[r2SCAN meta-GGA] La3 Lu2 O9 Y1 in P3m1, biaxially strained by -1% in the (10-10) plane: strain energy per atom = 0.931 meV atom⁻¹, half-trace of the in-plane stress tensor (compression negative) = -0.875 GPa
[HSE06 hybrid DFT] Al2 As3 N1 Sb2 in P-4m2: theoretical band gap = 0.00 eV
[WC] Hf2 Rh1 V3 in R-3m: DOS near EF (about ±0.2 eV) = 0.703 states/eV per atom
[GGA-PBEsol] Zn2In2As2SeS in Pm, +3.38% shear strain between [100] and [010]: strain energy per atom = 1.354 meV atom⁻¹, tangential stress = 0.537 GPa
[GGA-PBEsol] Cd1 Cs1 K1 Pb1 in Ama2 (remark: without LO-TO splitting): highest Γ-point phonon frequency = 161 cm^-1
[r2SCAN meta-GGA] ZnGeO3 in R-3: ΔHf = -1.70 eV per atom
[rVV10+SOC] In1 O9 W3 in P6mm: theoretical band gap = 0.00 eV
[HSE06+D3] S4 Ti1 Zr1 in P2/m, biaxially strained by -3% in the (100) plane: lattice constant a = 5.960 Å, length of lattice vector b = 3.424 Å, length of lattice vector c = 5.932 Å, mass density = 3.667 g/cm3, ⟨dNN⟩ = 2.426 Å, min. Ti–1NN distance = 2.407 Å
[SG4] Nb3 Ni4 in I4/mmm, lattice fixed to that of Nb₃Pt₄: DOS near EF (about ±0.2 eV) = 0.743 states/eV per atom
[r2SCAN meta-GGA] cubic LaMn₇O₁₂, at a pressure of 6 GPa: V/N = 10.1 A^3/atom
[PET-OMat-S (machine-learned potential)] Hf5 Se4 in I4/m: V/N = 21.3 A^3/atom
[SevenNet-l3i5 (machine-learned potential)] Al7 As3 Sb4 in R3m: ΔHf = -0.29 eV per atom
[r2SCAN meta-GGA] hexagonal TaB₂, uniaxial strain ∥ [11-20]: +2.4% (remark: without LO-TO splitting): highest Γ-point phonon frequency = 792 cm^-1
[SCAN] Ga6 O1 S2 Se6 in Imm2: theoretical minimum direct band gap = 2.024 eV
[TM] Mn1 O6 Se1 Sr1 in P312: directional harmonic mean hole mass ⟨1/mh*⟩⁻¹ = 2.780 m₀, maximum spin magnetic moment on a single atom = 2.662 Bohr magnetons
[r2SCAN meta-GGA] Al3 Ga1 Os2 in C2: polycrystalline shear wave velocity = 3.418 km s⁻¹, ΘD (elastic) = 470.4 K